We ran DFT-r2SCAN on ThTaC2 (No. 62) and found that its magnetic moment is 0.00 μB/atom.